Calculated properties

(100)-oriented Mg₂CdS₂Se surface [No. 36], 6.2 Å slab by optB86b-vdW → CBM depth below vacuum 3.55 eV